| Crystal | Symmetry | System | Theory | Result |
|---|---|---|---|---|
| ScHf₄N₅ | I4/m | - | SevenNet-l3i5 (machine-learned potential) | volume 12 Å³/atom |
| MgZn5O6 | P31m | +1% biaxial strain in the (10-10) plane | LDA | energy relative to the unstrained cell 1.299 meV/atom; mean in-plane stress, positive in tension 1.887 GPa |